* orthorhombic W2NiB2 (Immm): HSE06, intrinsic part, bands filled at 300 K intrinsic spin Hall conductivity calculated with HSE06 -1658 ħ/e S/cm, collinear spin Hall conductivity from HSE06 with spins parallel to the spin current 387 ħ/e S/cm
* hexagonal BaPd3Sn2 (P6mm): HSE06, intrinsic part, bands filled at 300 K intrinsic spin Hall conductivity calculated with HSE06 169 ħ/e S/cm, collinear spin Hall conductivity from HSE06 with spins parallel to the spin current 129 ħ/e S/cm
* orthorhombic ScTeSe (Cmcm): HSE06, intrinsic part, bands filled at 300 K intrinsic spin Hall conductivity calculated with HSE06 16 ħ/e S/cm, collinear spin Hall conductivity from HSE06 with spins parallel to the spin current 20 ħ/e S/cm
* tetragonal Hf2Si (dihafnium silicide) (I4/mcm): HSE06, intrinsic part, bands filled at 300 K intrinsic spin Hall conductivity calculated with HSE06 -228 ħ/e S/cm, collinear spin Hall conductivity from HSE06 with spins parallel to the spin current 108 ħ/e S/cm
* orthorhombic RhCuB (Fdd2): HSE06, intrinsic part, bands filled at 300 K intrinsic spin Hall conductivity calculated with HSE06 69 ħ/e S/cm, collinear spin Hall conductivity from HSE06 with spins parallel to the spin current 60 ħ/e S/cm
* hexagonal TiS (titanium(II) sulfide) (P-6m2): HSE06, intrinsic part, bands filled at 300 K intrinsic spin Hall conductivity calculated with HSE06 -118 ħ/e S/cm, collinear spin Hall conductivity from HSE06 with spins parallel to the spin current 189 ħ/e S/cm
* monoclinic NiPdSn2 (P2_1/m): HSE06, intrinsic part, bands filled at 300 K intrinsic spin Hall conductivity calculated with HSE06 188 ħ/e S/cm, collinear spin Hall conductivity from HSE06 with spins parallel to the spin current 109 ħ/e S/cm
* rhombohedral WRu4Ga3 (R-3m): HSE06, intrinsic part, bands filled at 300 K intrinsic spin Hall conductivity calculated with HSE06 -17 ħ/e S/cm, collinear spin Hall conductivity from HSE06 with spins parallel to the spin current 49 ħ/e S/cm
* Os2TaAl (Fm-3m): HSE06, intrinsic part, bands filled at 300 K intrinsic spin Hall conductivity calculated with HSE06 16 ħ/e S/cm, collinear spin Hall conductivity from HSE06 with spins parallel to the spin current 0 ħ/e S/cm
* trigonal CdSb2 (P-3m1): HSE06, intrinsic part, bands filled at 300 K intrinsic spin Hall conductivity calculated with HSE06 480 ħ/e S/cm, collinear spin Hall conductivity from HSE06 with spins parallel to the spin current 201 ħ/e S/cm
* WC-type hafnium monosulfide: HSE06, intrinsic part, bands filled at 300 K intrinsic spin Hall conductivity calculated with HSE06 -192 ħ/e S/cm, collinear spin Hall conductivity from HSE06 with spins parallel to the spin current 180 ħ/e S/cm
* rhombohedral Pd3S2 (R32): HSE06, intrinsic part, bands filled at 300 K intrinsic spin Hall conductivity calculated with HSE06 161 ħ/e S/cm, collinear spin Hall conductivity from HSE06 with spins parallel to the spin current 158 ħ/e S/cm
* trigonal BiPt2Te3 (P3m1): HSE06, intrinsic part, bands filled at 300 K intrinsic spin Hall conductivity calculated with HSE06 262 ħ/e S/cm, collinear spin Hall conductivity from HSE06 with spins parallel to the spin current 284 ħ/e S/cm
* Ta2ZnGa2Al3 (P-4m2): HSE06, intrinsic part, bands filled at 300 K intrinsic spin Hall conductivity calculated with HSE06 -435 ħ/e S/cm, collinear spin Hall conductivity from HSE06 with spins parallel to the spin current 84 ħ/e S/cm
* orthorhombic CaBi2 (Cmcm): HSE06, intrinsic part, bands filled at 300 K intrinsic spin Hall conductivity calculated with HSE06 422 ħ/e S/cm, collinear spin Hall conductivity from HSE06 with spins parallel to the spin current 291 ħ/e S/cm
* orthorhombic CaPtZn2 (Pnma): HSE06, intrinsic part, bands filled at 300 K intrinsic spin Hall conductivity calculated with HSE06 226 ħ/e S/cm, collinear spin Hall conductivity from HSE06 with spins parallel to the spin current 237 ħ/e S/cm
* tetragonal InAs2Te (P4/mmm): HSE06, intrinsic part, bands filled at 300 K intrinsic spin Hall conductivity calculated with HSE06 93 ħ/e S/cm, collinear spin Hall conductivity from HSE06 with spins parallel to the spin current 2 ħ/e S/cm
* tetragonal Y2PdSb2 (P-4m2): HSE06, intrinsic part, bands filled at 300 K intrinsic spin Hall conductivity calculated with HSE06 139 ħ/e S/cm, collinear spin Hall conductivity from HSE06 with spins parallel to the spin current 19 ħ/e S/cm
* cubic BiPdSe (P2_13): HSE06, intrinsic part, bands filled at 300 K intrinsic spin Hall conductivity calculated with HSE06 452 ħ/e S/cm, collinear spin Hall conductivity from HSE06 with spins parallel to the spin current 17 ħ/e S/cm
* monoclinic Sc3SbTe3 (P2_1/m): HSE06, intrinsic part, bands filled at 300 K intrinsic spin Hall conductivity calculated with HSE06 48 ħ/e S/cm, collinear spin Hall conductivity from HSE06 with spins parallel to the spin current 31 ħ/e S/cm
* monoclinic Hf2Zr3N4 (C2/m): HSE06, intrinsic part, bands filled at 300 K intrinsic spin Hall conductivity calculated with HSE06 -366 ħ/e S/cm, collinear spin Hall conductivity from HSE06 with spins parallel to the spin current 191 ħ/e S/cm
* cubic Ba3Nb4O12 (Im-3m): HSE06, intrinsic part, bands filled at 300 K intrinsic spin Hall conductivity calculated with HSE06 -55 ħ/e S/cm, collinear spin Hall conductivity from HSE06 with spins parallel to the spin current 0 ħ/e S/cm
* tetragonal SrSnP (P4/nmm): HSE06, intrinsic part, bands filled at 300 K intrinsic spin Hall conductivity calculated with HSE06 33 ħ/e S/cm, collinear spin Hall conductivity from HSE06 with spins parallel to the spin current 37 ħ/e S/cm
* orthorhombic SrZnSb2 (Pnma): HSE06, intrinsic part, bands filled at 300 K intrinsic spin Hall conductivity calculated with HSE06 152 ħ/e S/cm, collinear spin Hall conductivity from HSE06 with spins parallel to the spin current 74 ħ/e S/cm